Computed values

DFT-LDA gives the lanthanum manganese germanide LaMnGe (P4/nmm) (+2% uniaxial strain along [001]) a magnetic moment of 0.5 μB per atom.
PET-OMat-S (machine-learned potential) predicts that intermetallic Fe$_4$Ag$_3$Pt$_2$ (Imm2) (remark: without LO-TO splitting) has a highest-frequency Γ mode without LO–TO splitting of 221 cm⁻¹.
r2SCAN meta-GGA gives Mo4Al2CN (P-31m) a ρ of 7.409 g cm⁻³, an average nearest-neighbour interatomic distance of 2.291 Å, an a of 5.073 Å, a lattice constant c of 13.99 Å and a mean Mo-site bond distance (CN = 3) of 2.131 Å.
optB88-vdW gives the scandium carbide Sc$_3$C$_2$ (P$\bar{3}$m1) a near-Fermi-level density of states (DOS, window half-width ≈ 0.2 eV) of 0.408 states/eV per atom.
r2SCAN meta-GGA predicts that intermetallic Zr$_3$Ru$_2$Cu (P4/mmm) (on the lattice of Zr3Fe2Cu) has an average nearest-neighbour interatomic distance of 2.763 Å and a mean Ru-site bond distance (CN = 8) of 2.764 Å.
PET-OMat-S (machine-learned potential) predicts that Mn5Ga2Pb (I-4m2) (remark: not the ground state) has an elastic Debye temperature θ$_D$ of 327.2 K.
DFT (PBEsol) predicts that intermetallic Mn$_4$Co$_3$Ni (P4/mmm) has an incompressibility of 205 GPa.
DFT (PBEsol) gives RbIF (I4/mmm) a c$_{33}$ of 68.56 GPa and a c$_{44}$ of 1.66 GPa.
HSE06 hybrid DFT predicts that YGeTaO6 (P312) (-3% biaxial strain in the (0001) plane) has a theoretical E$_{gap}$ of 5.5 eV.
r2SCAN meta-GGA gives Sr4Al6O12S (I-43m) a Voigt–Reuss–Hill shear modulus of 32.91 GPa, a Hill-averaged Young's modulus of 88.00 GPa, a c$_{11}$ of 123.4 GPa, a c$_{12}$ of 73.16 GPa and a c$_{44}$ of 39.42 GPa.
r2SCAN+D3(BJ) predicts that the zirconium titanium vanadium sulfide Zr$_2$TiVS$_8$ (P$\bar{3}$m1) (at 2 GPa) has a mean atomic volume of 20 Å³ per atom.
PBEsol+DMFT predicts that intermetallic Pt$_4$NiCu$_5$ (P4/mmm) has a maximum PM-phase persistent d-shell moment of 0.445 μB, a maximum short-time (τ = 0) d-shell moment of 1.002 μB and a QP mass enhancement of 1.210.
optB86b-vdW gives intermetallic TiCo$_7$ (Fm$\bar{3}$m) (remark: doubtful) a near-Fermi-level density of states (DOS, window half-width ≈ 0.2 eV) of 1.270 states/eV per atom, a spin polarisation in the vicinity of the Fermi level of -53.11 % and a highest spin magnetic moment among all atomic sites of 1.577 μB.
DFT-LDA predicts that intermetallic Sc$_2$OsNi (P4/mmm) (remark: doubtful) has a near-Fermi-level density of states (DOS, window half-width ≈ 0.2 eV) of 0.345 states/eV per atom.
r2SCAN meta-GGA predicts that Mn2Pt3 (I4/mmm) (remark: not the ground state) has a magnetic moment of 1.8 μB per atom.
DFT (PBEsol) gives SnGe$_2$STe$_2$ (P$\bar{3}$m1) (at 2 GPa) (remark: doubtful) a near-Fermi-level density of states (DOS, window half-width ≈ 0.2 eV) of 0.050 states/eV per atom.